Relaxed structures from a DFT study of an O vacancy near the interface of HfO2/SiO2 on Si0.75Ge0.25(001) strained to Si

They can include metastable forms and reference structures, such as a clean host or a free molecule. Learned potentials proposed many of the starting structures, and made any amorphous part.

A periodic cell (Ge22H4Hf33O129Si100), relaxed in r2SCAN:
288
Lattice="10.8885 0 0 0 10.8885 0 1.0626 -0.3853 38.1647" pbc="T T T"
O 2.836 2.788 0.063
O 8.307 8.156 0.11
Si 4.045 3.881 0.222
Si 9.474 9.29 0.201
Si 1.592 1.768 0.334
Si 1.999 7.082 0.302
Si 4.065 9.412 0.284
Si 7.205 7 0.406
Si 7.503 1.826 0.496
Si 9.142 3.598 0.489
Ge 2.827 0.082 1.55
Si 0.244 8.166 1.505
Si 8.518 0.076 1.642
Si 5.676 2.801 1.614
Si 3.075 5.531 1.643
Ge 5.589 8.207 1.633
Ge 8.307 5.418 1.741
Ge 0.069 2.784 1.769
Si 4.292 1.407 2.947
Ge 1.559 4.243 3.005
Si 9.809 6.824 2.973
Si 1.517 9.554 2.981
Ge 7.019 9.643 2.976
Si 6.916 4.123 3.143
Si 4.336 6.836 3.119
Si 9.766 1.327 3.184
Si 5.614 0.076 4.381
Ge 2.936 2.773 4.37
Si 8.346 2.75 4.443
Si 0.207 5.546 4.445
Si 2.913 8.235 4.379
Ge 8.406 8.198 4.361
Si 0.261 -0.006 4.483
Si 5.656 5.509 4.526
Si 1.591 1.409 5.82
Si 6.971 1.405 5.769
Si 4.263 4.144 5.801
Si 9.739 4.141 5.795
Si 1.568 6.896 5.772
Si 7.045 6.872 5.839
Si 4.285 9.588 5.781
Si 9.741 9.562 5.79
Ge 8.355 0.048 7.155
Si 2.972 0.088 7.185
Si 0.217 2.781 7.178
Ge 5.611 2.756 7.169
Ge 2.914 5.527 7.177
Si 8.418 5.524 7.191
Si 5.662 8.24 7.182
Ge 11.073 8.197 7.19
Si 9.735 1.424 8.539
Si 4.289 1.415 8.622
Si 1.556 4.154 8.572
Ge 7.006 4.165 8.553
Si 4.325 6.864 8.563
Si 9.726 6.859 8.629
Ge 1.569 9.624 8.565
Si 7.006 9.586 8.586
Si 11.032 0.068 9.931
Si 2.946 2.842 9.945
Si 5.698 0.081 9.97
Ge 8.366 2.755 9.971
Si 5.644 5.509 9.962
Si 11.111 5.506 9.969
Ge 2.976 8.234 9.965
Si 8.36 8.248 9.979
Si 1.531 1.454 11.18
Si 9.719 4.168 11.304
Si 1.581 6.87 11.341
Si 6.981 6.878 11.311
Si 4.373 9.613 11.319
Si 7.014 1.408 11.433
Si 4.34 4.151 11.396
Si 9.684 9.637 11.389
Ge 2.969 0.177 12.533
Ge 11.037 2.725 12.617
Ge 8.357 5.532 12.703
Si 3.015 5.598 12.708
Si 11.109 8.27 12.669
Si 5.679 2.759 12.837
Ge 5.686 8.246 12.781
Si 8.327 0.069 12.877
Ge 1.611 4.139 13.898
Si 1.64 9.67 13.885
Si 4.345 1.284 14.142
Si 9.754 6.951 14.058
Si 9.726 1.445 14.206
Si 7.043 4.166 14.212
Si 4.235 6.971 14.219
Ge 6.926 9.656 14.386
Si 2.709 2.533 15.203
Si 11.008 5.373 15.207
Si 0.559 0.276 15.302
Si 3.278 8.857 15.339
Si 5.894 5.836 15.437
Si 8.792 3.185 15.533
Si 8.235 7.98 15.558
Si 5.016 10.481 15.689
O 1.59 1.469 15.764
O 9.96 4.29 15.936
O 7.101 6.85 15.877
H 0.902 6.052 16.271
O 3.164 3.328 16.57
O 11.202 10.36 16.728
O 2.425 8.658 16.799
O 5.294 5.415 16.902
H 6.832 0.709 17.03
O 8.356 2.72 17.062
O 8.902 8.226 17.081
Si 7.083 1.961 17.735
O 5.808 2.959 17.676
Si 1.312 9.465 17.65
Si 2.735 3.441 18.096
O 1.289 4.257 18.164
Si 5.345 4.429 18.152
O 10.133 6.118 18.162
Si 9.767 7.736 18.33
O 11.207 8.436 18.447
O 2.643 2.035 18.829
O 3.852 4.356 18.814
Si 10.909 4.914 18.781
O 2.053 10.351 18.791
O 7.343 1.671 19.307
O 6.335 4.988 19.31
Si 2.084 0.798 19.692
O 8.958 7.825 19.751
O 11.446 1.242 20.061
O 10.497 4.467 20.203
O 6.639 10.075 20.16
Si 7.492 0.556 20.455
O 9.098 0.256 20.563
Si 6.403 4.996 20.918
O 2.942 0.577 21.038
Si 10.375 0.98 21.213
Si 9.152 7.959 21.358
Hf 5.95 8.735 21.418
O 5.211 4.074 21.546
O 7.789 4.411 21.488
O 6.333 6.546 21.456
O 3.189 5.695 21.797
O 10.296 8.921 21.785
O 7.089 1.154 21.886
Hf 9.698 4.369 22.041
O 4.105 8.164 21.985
O 10.028 2.358 22.083
O 9.311 6.502 22.112
O 7.789 8.459 22.183
O 2.8 3.091 22.338
Si 3.842 4.311 22.333
O 1.505 7.646 22.274
O 11.024 0.223 22.494
Si 2.97 7.13 22.499
O 5.378 10.196 22.73
Hf 3.134 0.978 22.963
O 11.302 4.781 23.261
Hf 0.668 9.179 23.286
Hf 7.546 6.516 23.37
O 2.57 9.889 23.431
Hf 6.549 0.759 23.732
O 4.885 1.898 23.75
O 1.571 1.746 23.908
O 3.818 4.556 23.987
O 6.456 4.928 23.968
Hf 10.42 1.461 24.141
O 8.871 4.758 24.053
O 5.853 7.514 24.092
O 8.399 1.887 24.197
O 3.31 7.157 24.172
Hf 1.83 3.764 24.332
Hf 4.415 9.114 24.261
O 11.424 7.76 24.805
Hf 10.402 5.964 24.878
O 8.663 7.319 24.87
O 10.63 10.518 24.892
Hf 5.027 5.861 25.123
O 6.179 10.05 25.07
O 3.69 0.279 25.205
Hf 7.482 3.522 25.158
O 10.977 3.029 25.405
O 1.353 5.42 25.612
O 6.556 1.597 25.715
Hf 4.519 2.134 25.893
O 2.698 2.957 26.052
O 5.569 3.946 26.068
Hf 2.133 7.252 26.157
O 3.694 8.703 26.165
O 6.655 6.223 26.47
O 3.736 5.96 26.642
O 8.574 9.696 26.645
O 9.754 5.936 26.741
Hf 8.269 7.513 26.897
Hf 6.789 10.569 26.93
O 1.431 0.713 26.995
O 7.977 3.7 27.041
O 1.26 9.057 27.011
Hf 10.49 10.347 26.953
Hf 2.992 10.404 27.048
O 9.9 1.388 27.171
Hf 0.919 2.654 27.318
O 4.668 0.812 27.506
O 6.48 8.742 27.716
Hf 6.485 4.854 28.034
O 9.956 7.892 28.14
O 1.925 6.844 28.214
O 7.25 1.069 28.348
O 10.366 3.862 28.34
Hf 8.857 2.436 28.527
O 2.223 3.731 28.469
O 4.889 3.595 28.584
Hf 3.356 5.413 28.641
O 7.998 6.126 28.675
Hf 9.929 5.804 28.899
O 5.205 6.32 28.995
O 2.747 9.663 29.011
O 10.593 10.277 29.026
Hf 0.812 8.455 29.127
Hf 5.581 1.819 29.365
O 0.906 1.813 29.489
O 7.286 3.422 29.543
Hf 5.751 8.26 29.55
O 5.393 10.425 29.807
O 3.711 1.453 30.045
O 11.04 6.889 30.252
O 9.264 1.834 30.416
Hf 2.336 2.917 30.359
O 2.887 5.058 30.525
O 7.368 8.153 30.527
Hf 10.882 0.439 30.741
Hf 3.585 10.305 30.667
O 9.522 4.627 30.871
O 4.379 8.414 31.032
O 0.902 9.312 31.032
O 5.83 2.469 31.382
Hf 7.911 3.206 31.547
O 1.926 0.815 31.749
O 1.032 3.642 31.798
Si 10.556 4.464 32.097
Si 7.696 8.359 32.097
O 3.481 3.335 32.221
O 7.054 4.891 32.218
Hf 11.15 7.828 32.306
O 9.862 0.054 32.428
O 2.377 7.167 32.407
O 9.158 7.796 32.355
O 7.45 9.907 32.468
Hf 2.497 5.141 32.62
Si 4.816 2.561 32.667
O 7.785 1.662 32.763
O 11.219 5.771 32.762
O 3.193 9.797 32.838
O 6.478 7.549 32.906
O 4.249 1.073 33.024
Si 8.389 0.207 33.08
Si 2.734 0.437 33.14
O 4.705 5.9 33.09
Hf 4.037 7.909 33.118
O 9.725 3.555 33.192
Si 6.356 5.894 33.244
O 5.428 3.286 33.991
O 11.18 8.695 34.079
O 1.914 0.749 34.457
O 2.418 5.167 34.576
O 8.242 0.04 34.701
O 7.171 5.802 34.652
Si 9.958 3.409 34.863
O 3.393 7.576 34.962
O 11.487 2.855 35.183
O 8.76 2.485 35.389
O 9.624 4.893 35.393
O 9.24 7.449 35.378
O 3.47 2.522 35.457
Si 5.097 2.777 35.529
Si 10.737 8.12 35.52
Si 1.939 1.938 35.578
Si 8.475 6.038 35.612
Si 2.416 6.418 35.605
Si 7.785 1.218 35.716
O 6.172 1.54 35.658
O 11.796 6.949 35.865
O 5.435 3.783 36.766
O 10.807 9.201 36.756
O 1.847 1.266 37.044
O 2.832 5.867 37.073
O 7.871 5.973 37.114
O 8.118 0.772 37.218
H 5.777 9.601 37.239
H 10.694 3.64 37.327
O 4.016 7.927 37.959

A periodic cell (Ge44H8Hf66O259Si200), relaxed in HSE06:
577
Lattice="10.8885 10.8885 0 -10.8885 10.8885 0 1.0626 -0.3853 38.1647" pbc="T T T"
O -8.042 13.642 0.1
O 2.847 13.641 0.101
O -2.567 8.125 0.152
Si -1.409 9.263 0.215
Si -6.843 14.741 0.237
Si 4.047 14.74 0.238
O -2.567 19.015 0.151
Si -1.409 20.152 0.213
Si 1.598 1.739 0.339
Si 2.001 7.058 0.3
Si -6.816 9.385 0.293
Si 4.072 9.385 0.293
Si 1.599 12.627 0.341
Si 2.002 17.946 0.299
Si -3.679 6.978 0.414
Si -3.679 17.867 0.413
Si -1.752 3.559 0.505
Si -3.393 12.682 0.507
Si 7.496 12.681 0.507
Si -1.752 14.447 0.506
Si 0.25 8.135 1.513
Si 0.25 19.023 1.512
Si 3.063 5.497 1.645
Ge -5.298 8.177 1.643
Ge 5.59 8.177 1.643
Ge -8.06 10.939 1.556
Si -2.379 10.929 1.647
Ge 2.829 10.938 1.557
Si 8.51 10.929 1.647
Si -5.213 13.658 1.627
Si 5.676 13.657 1.628
Si 3.063 16.386 1.645
Ge -2.583 5.38 1.747
Ge -2.583 16.269 1.746
Ge 0.065 2.75 1.773
Ge 0.065 13.638 1.774
Si -6.592 12.254 2.945
Si 4.297 12.253 2.946
Ge 1.552 4.208 3.005
Si -1.072 6.78 2.963
Si -9.37 9.519 2.979
Si 1.518 9.519 2.981
Ge -3.873 9.608 2.983
Ge 7.016 9.608 2.983
Ge 1.552 15.096 3.005
Si -1.073 17.668 2.962
Si -3.975 4.089 3.146
Si -6.555 6.796 3.113
Si 4.333 6.796 3.113
Si -3.976 14.978 3.144
Si -1.123 1.285 3.179
Si -1.123 12.173 3.18
Ge -2.481 8.148 4.35
Ge -2.482 19.036 4.35
Si -2.543 2.708 4.431
Si 0.197 5.502 4.444
Si -7.977 8.195 4.373
Si 2.911 8.194 4.375
Si -5.278 10.926 4.384
Si 5.61 10.925 4.385
Ge -7.956 13.616 4.359
Si -2.544 13.598 4.429
Ge 2.932 13.615 4.36
Si 0.196 16.389 4.444
Si -5.242 5.468 4.522
Si -10.631 10.838 4.477
Si 0.257 10.837 4.478
Si -5.242 16.357 4.522
Si -1.157 4.09 5.783
Si 4.256 4.098 5.786
Si -3.847 6.825 5.825
Si 1.566 6.848 5.756
Si 7.041 6.824 5.826
Si -6.606 9.543 5.771
Si -1.147 9.51 5.775
Si 4.282 9.541 5.772
Si 1.587 12.25 5.807
Si -9.301 12.251 5.805
Si -3.914 12.253 5.755
Si 6.975 12.251 5.755
Si -1.159 14.978 5.783
Si 4.257 14.986 5.785
Si 1.565 17.737 5.754
Si -1.147 20.399 5.774
Ge -2.533 10.885 7.135
Ge 8.355 10.882 7.136
Ge -5.279 13.602 7.149
Ge 5.611 13.601 7.147
Si 0.21 2.728 7.161
Si -2.482 5.466 7.175
Ge 2.903 5.473 7.163
Ge 0.182 8.143 7.175
Si -5.231 8.191 7.165
Si 5.656 8.188 7.168
Si -7.925 10.926 7.169
Si 2.962 10.924 7.17
Si 0.207 13.615 7.161
Si -2.484 16.353 7.176
Ge 2.902 16.363 7.159
Ge 0.181 19.031 7.173
Si -1.153 1.363 8.518
Ge -3.893 4.115 8.541
Si -6.571 6.812 8.535
Si 4.318 6.81 8.541
Ge -9.322 9.565 8.544
Ge 1.566 9.564 8.548
Si -1.153 12.251 8.521
Ge -3.895 15.003 8.546
Si 1.539 14.988 8.546
Si 1.542 4.097 8.551
Si -1.166 6.792 8.6
Si -3.882 9.533 8.56
Si 7.006 9.527 8.562
Si -6.599 12.253 8.589
Si 4.291 12.252 8.586
Si -1.167 17.681 8.598
Si 2.945 2.786 9.908
Si -5.26 5.467 9.94
Si 5.626 5.463 9.95
Ge -7.924 8.168 9.949
Si -2.529 8.183 9.941
Si 8.357 8.175 9.945
Si -5.2 10.91 9.936
Si 0.143 10.89 9.914
Si 5.688 10.907 9.934
Si 11.031 10.889 9.907
Ge 8.357 13.578 9.946
Si 2.944 13.676 9.897
Si 0.205 16.329 9.949
Si 0.205 5.437 9.951
Ge 2.962 8.165 9.954
Ge -2.532 13.578 9.95
Si 1.546 1.388 11.131
Si 1.55 12.281 11.129
Si -1.188 4.102 11.28
Si -3.908 6.83 11.275
Si 1.56 6.795 11.326
Si 6.982 6.818 11.286
Si -6.515 9.55 11.284
Si 4.373 9.548 11.285
Si 9.69 9.544 11.344
Si -1.188 14.995 11.28
Si 4.307 14.998 11.346
Si 1.561 17.691 11.321
Si 4.309 4.105 11.364
Si -1.197 9.542 11.352
Si -3.89 12.223 11.399
Si 6.998 12.223 11.394
Ge 0.158 2.642 12.548
Ge -7.936 10.982 12.502
Ge 2.956 10.986 12.501
Ge 0.167 13.545 12.544
Ge -2.562 5.473 12.676
Si 2.972 5.524 12.706
Ge -5.203 8.184 12.748
Si 0.202 8.17 12.675
Ge 5.679 8.176 12.749
Ge -2.558 16.349 12.694
Si 2.984 16.423 12.692
Si 0.202 19.068 12.668
Si -2.555 10.86 12.805
Si 8.332 10.857 12.799
Si -5.224 13.61 12.773
Si 5.655 13.615 12.753
Ge 1.556 4.06 13.877
Si -9.25 9.582 13.869
Si 1.645 9.578 13.863
Ge 1.57 14.968 13.868
Si -1.155 6.839 14.066
Si -6.609 12.208 14.068
Si -1.119 12.201 14.065
Si 4.282 12.217 14.066
Si 9.757 12.193 14.075
Si 6.978 14.992 14.137
Si -1.154 17.745 14.06
Si -6.653 6.908 14.183
Si 4.234 6.896 14.19
Si -3.889 14.968 14.176
Ge 7.027 9.513 14.34
Ge -3.854 9.51 14.352
Si 2.623 2.481 15.224
Si 0.016 5.199 15.218
Si 2.627 13.385 15.217
Si 0.055 16.138 15.211
Si 0.537 0.153 15.3
Si -2.199 2.97 15.312
Si -7.638 8.761 15.346
Si 3.259 8.763 15.341
Si 0.548 11.049 15.282
Si -2.129 13.868 15.344
Si -5.05 5.744 15.445
Si 5.845 5.733 15.448
Si -5.839 10.41 15.387
Si 5.051 10.417 15.383
Si -2.64 7.81 15.63
Si 8.239 7.823 15.621
O 1.552 1.357 15.732
O 1.559 12.255 15.712
O -1.089 4.095 15.778
O -1.036 15.025 15.777
O -3.831 6.733 15.897
O 7.058 6.736 15.879
H 0.776 5.804 16.33
H 0.802 16.756 16.328
O 3.047 3.281 16.567
O 3.022 14.185 16.568
O 0.307 10.235 16.689
O 8.114 13.125 16.652
O 0.297 21.102 16.701
O 2.484 8.649 16.814
H -5.599 10.838 16.796
H 5.294 10.84 16.791
O -2.533 13.158 16.756
O 2.48 19.527 16.821
O 5.142 5.349 16.866
O 5.117 16.246 16.853
O -1.98 8.047 17.119
O -2.009 18.953 17.116
Si 1.284 9.362 17.664
Si 1.26 20.206 17.672
Si 2.61 3.339 18.118
Si 2.506 14.275 18.097
O 6.429 14.416 18.132
O -4.253 14.507 18.09
O -0.967 16.739 18.139
O -0.821 5.906 18.178
Si 7.839 13.616 18.167
Si -2.775 13.803 18.234
O 0.954 14.814 18.164
O 1.098 3.969 18.261
Si -5.515 15.505 18.279
Si 5.258 15.524 18.282
Si -1.127 18.34 18.34
O 0.325 19.057 18.327
Si -1.081 7.492 18.359
O 0.345 8.249 18.365
O -1.667 3.477 18.627
O -8.238 12.736 18.713
O 2.618 12.81 18.741
Si -0.587 15.233 18.677
O 3.898 4.109 18.772
Si -0.372 4.474 18.812
O 1.962 10.269 18.818
O 3.745 15.126 18.761
O -8.976 10.215 18.854
O 7.487 12.368 19.105
O -3.12 12.589 19.246
O -5.013 5.587 19.443
O 5.907 5.58 19.468
Si -8.856 11.611 19.673
Si 2.032 11.646 19.67
O -1.855 7.759 19.786
O -1.869 18.615 19.782
O 0.536 1.251 20.041
O 0.513 12.118 20.04
O 6.652 10.07 20.13
O -4.225 10.213 20.115
O -0.381 15.384 20.271
O -0.178 4.7 20.387
Si 7.518 11.429 20.404
Si -3.308 11.532 20.447
O 9.105 11.125 20.627
O -1.771 11.08 20.749
Si -4.536 5.21 20.948
O -7.989 11.456 21.021
O 2.898 11.478 21.015
Si -4.537 16.064 20.974
Si -0.519 1.022 21.216
O -3.091 4.555 21.218
O -3.102 15.395 21.244
Si -0.485 11.884 21.261
Si -1.695 7.995 21.384
Hf 5.99 8.784 21.45
Hf -4.884 8.859 21.398
Si -1.698 18.851 21.378
O -4.526 6.685 21.645
O -5.637 15.036 21.604
O 5.263 15.062 21.593
O 6.357 6.643 21.679
O 3.233 5.757 21.833
O -0.536 8.941 21.808
O 7.043 12.105 21.782
O -3.831 12.186 21.817
O 3.246 16.665 21.818
O -0.543 19.811 21.78
Hf -1.208 4.459 21.985
O -6.709 8.249 22.038
O 4.147 8.222 22.035
Hf -1.214 15.313 21.987
O -0.878 2.406 22.056
O -0.854 13.263 22.108
O -1.594 6.578 22.224
O 7.844 8.532 22.19
O -3.055 8.581 22.163
O -1.581 17.43 22.212
O 2.824 3.15 22.331
O 1.553 7.702 22.317
O 2.83 14.05 22.323
Si 3.869 15.268 22.346
O 1.577 18.622 22.28
Si 3.864 4.366 22.361
O 0.144 0.274 22.492
Si 3.013 7.187 22.534
O 0.232 11.163 22.518
Si 3.033 18.099 22.514
O 5.426 10.238 22.735
O -5.451 10.269 22.721
Hf -7.775 11.932 22.93
Hf 3.104 11.927 22.928
O 0.364 4.804 23.307
Hf 0.707 9.228 23.306
O 0.372 15.689 23.287
Hf 0.7 20.124 23.279
O -8.291 9.965 23.438
O 2.608 9.954 23.446
Hf -3.339 6.641 23.47
Hf -3.324 17.513 23.485
Hf 6.561 11.738 23.674
Hf -4.318 11.756 23.688
O -6.02 12.826 23.733
O 4.862 12.812 23.724
O 1.565 1.82 23.883
O 1.587 12.722 23.908
O 3.82 4.596 24.015
O -4.436 5.014 23.979
O 3.825 15.498 24.001
O -4.434 15.89 23.99
Hf -0.47 1.542 24.109
O -2.056 4.864 24.096
Hf -0.451 12.431 24.138
O -2.051 15.746 24.109
O 3.344 7.209 24.206
O -5.014 7.607 24.225
O 5.874 7.601 24.215
O -2.483 12.869 24.192
O 8.387 12.872 24.158
O 3.348 18.109 24.188
Hf 1.818 3.832 24.337
Hf -6.438 9.195 24.271
Hf 4.443 9.191 24.291
Hf 1.834 14.732 24.332
O 0.563 7.824 24.831
O 0.567 18.715 24.801
Hf -0.485 6.033 24.883
O -2.179 7.438 24.933
O -0.254 10.602 24.903
O 10.629 10.613 24.893
Hf -0.476 16.919 24.876
O -2.167 18.324 24.935
O -4.68 10.162 25.049
O 6.209 10.158 25.054
Hf 5.029 16.807 25.15
Hf 5.029 5.913 25.154
O -7.192 11.227 25.228
O 3.699 11.216 25.241
Hf -3.402 14.496 25.188
Hf 7.48 14.498 25.173
O 0.096 3.061 25.419
O 0.104 13.966 25.424
O 1.355 5.482 25.615
O 1.365 16.38 25.6
O -4.336 12.573 25.687
O 6.554 12.569 25.678
Hf -6.373 13.079 25.865
Hf 4.518 13.071 25.865
O 2.692 3.008 26.053
O 2.702 13.907 26.055
O -5.318 14.898 26.103
O 5.568 14.896 26.086
Hf 2.144 7.31 26.175
O -7.191 8.777 26.168
O 3.698 8.769 26.189
Hf 2.147 18.21 26.16
O -4.202 6.263 26.491
O 6.69 6.263 26.49
O 3.739 6.02 26.671
O -2.293 9.763 26.68
O 8.6 9.762 26.676
O 3.739 16.918 26.664
O -1.122 5.994 26.76
O -1.108 16.883 26.757
Hf -2.601 7.576 26.934
Hf 8.294 7.575 26.936
Hf 10.518 10.425 26.945
Hf -4.076 10.641 26.912
Hf 6.818 10.64 26.912
O 1.447 0.77 27.019
O 1.273 9.117 27.038
Hf -0.373 10.419 26.955
O 1.448 11.658 27.02
O 1.271 20.006 27.024
O -2.918 3.749 27.068
Hf -7.878 10.468 27.063
Hf 3.01 10.465 27.076
O -2.912 14.64 27.079
O -0.97 1.452 27.204
O -0.968 12.339 27.198
Hf 0.925 2.707 27.319
Hf 0.931 13.597 27.32
O -6.209 11.786 27.506
O 4.681 11.789 27.512
O -4.398 8.821 27.718
O 6.497 8.821 27.721
Hf -4.389 4.915 28.058
Hf -4.388 15.804 28.063
O 1.929 6.893 28.23
O -0.922 7.93 28.173
O 1.926 17.785 28.217
O -0.922 18.817 28.175
O -3.638 12.023 28.339
O 7.25 12.026 28.338
O -0.515 3.911 28.358
O -0.511 14.796 28.36
O 2.23 3.779 28.481
Hf -2.023 13.379 28.541
Hf 8.861 13.384 28.538
O 2.231 14.671 28.481
O -5.991 14.568 28.638
O 4.897 14.568 28.629
Hf 3.366 16.356 28.649
Hf 3.369 5.461 28.655
O -2.874 6.171 28.706
O -2.869 17.058 28.703
Hf -0.943 5.856 28.902
Hf -0.937 16.742 28.9
O -5.684 6.395 29.003
O 5.208 6.395 29.006
O -8.124 9.707 29.027
O 2.762 9.709 29.04
O -0.277 10.323 29.033
O 10.613 10.321 29.026
Hf 0.822 8.504 29.138
Hf 0.823 19.394 29.131
Hf -5.303 12.764 29.362
Hf 5.585 12.768 29.358
O 0.91 1.863 29.519
Hf -5.129 8.331 29.55
O 0.913 12.752 29.522
Hf 5.762 8.332 29.55
O -3.598 14.346 29.57
O 7.288 14.349 29.568
O -5.495 10.48 29.807
O 5.396 10.479 29.807
O -7.168 12.39 30.057
O 3.723 12.392 30.06
O 0.161 6.932 30.271
O 0.168 17.82 30.267
Hf 2.347 2.963 30.362
O -1.63 12.75 30.428
O 9.256 12.75 30.425
Hf 2.349 13.855 30.362
O 2.883 5.099 30.537
O -3.518 8.214 30.534
O 7.373 8.212 30.534
O 2.885 15.991 30.533
Hf -7.292 10.358 30.678
Hf 3.604 10.361 30.685
Hf -0.003 11.367 30.745
Hf 10.883 11.366 30.739
O -1.354 4.637 30.916
O -1.352 15.526 30.916
O 0.892 9.349 31.046
O 0.899 20.239 31.039
O -6.483 8.477 31.055
O 4.41 8.478 31.059
O -5.041 13.374 31.405
O 5.848 13.375 31.404
Hf -2.966 14.12 31.559
Hf 7.92 14.12 31.558
O 1.938 0.838 31.759
O 1.057 3.677 31.825
O 1.94 11.725 31.763
O 1.06 14.567 31.824
Si -0.312 4.484 32.129
Si -3.181 8.403 32.1
Si 7.71 8.402 32.1
Si -0.31 15.374 32.129
O 3.505 3.38 32.22
O -3.82 4.914 32.245
O 3.507 14.271 32.219
O -3.82 15.802 32.245
Hf 0.264 7.855 32.303
Hf 0.269 18.746 32.299
O 2.393 7.205 32.42
O -1.724 7.839 32.359
O -1.014 10.979 32.439
O 9.874 10.977 32.434
O 2.394 18.096 32.419
O -1.719 18.729 32.355
O -3.427 9.946 32.483
O 7.462 9.944 32.484
Hf 2.51 5.178 32.617
Hf 2.513 16.07 32.615
Si -6.065 13.479 32.673
Si 4.824 13.48 32.672
O 0.347 5.801 32.773
O -3.077 12.588 32.796
O 7.811 12.587 32.794
O 0.349 16.692 32.771
O -4.386 7.583 32.914
O 6.506 7.582 32.915
O -7.681 9.833 32.857
O 3.21 9.832 32.861
O -6.645 12.001 33.039
O 4.244 12.001 33.038
O 4.73 5.946 33.104
Hf -6.836 7.947 33.121
Hf 4.051 7.944 33.123
Si -2.481 11.129 33.088
Si 8.408 11.128 33.087
Si -8.152 11.354 33.148
O 4.728 16.835 33.102
O -1.118 3.574 33.239
Si 2.738 11.354 33.151
O -1.115 14.464 33.239
Si -4.513 5.934 33.251
Si 6.377 5.933 33.252
O -5.466 14.189 34.012
O 5.423 14.189 34.012
O 0.292 8.703 34.097
O 0.294 19.592 34.094
O 1.914 0.775 34.463
O 1.917 11.662 34.467
O 2.438 5.191 34.578
O 2.439 16.081 34.576
O -3.705 5.837 34.664
O -2.628 10.943 34.71
O 8.263 10.944 34.709
O -3.702 16.723 34.664
Si -0.907 3.419 34.897
Si -0.906 14.307 34.898
O 3.416 7.599 34.979
O 3.418 18.489 34.977
O 0.618 2.871 35.241
O 0.62 13.759 35.241
O -1.265 4.893 35.438
O -1.628 7.448 35.411
O -2.092 13.371 35.429
O 8.795 13.372 35.43
O -1.263 15.781 35.44
O -1.627 18.336 35.409
O 3.483 2.518 35.495
Si -0.134 8.122 35.53
O 3.484 13.406 35.496
Si -5.782 13.664 35.538
Si 5.108 13.664 35.538
Si -0.133 19.011 35.527
Si 1.952 1.941 35.597
Si -2.406 6.046 35.626
Si 2.44 6.439 35.6
Si 1.953 12.829 35.599
Si -2.404 16.934 35.626
Si 2.442 17.328 35.598
Si -3.085 12.114 35.721
Si 7.804 12.114 35.721
O -4.694 12.442 35.664
O 6.194 12.441 35.663
O 0.935 6.966 35.882
O 0.937 17.857 35.881
O -0.077 9.188 36.784
O 5.44 14.649 36.797
O -5.45 14.65 36.796
O -0.077 20.077 36.782
O 1.866 1.241 37.053
O 2.842 5.865 37.07
O -3.023 5.978 37.124
O 1.867 12.13 37.055
O 2.844 16.754 37.068
O -3.023 16.867 37.123
O -2.779 11.654 37.228
O 8.109 11.653 37.228
H -5.104 9.574 37.251
H 5.784 9.574 37.252
H -0.2 3.613 37.351
H -0.199 14.5 37.352
O -6.866 7.904 37.986
O 4.022 7.904 37.986
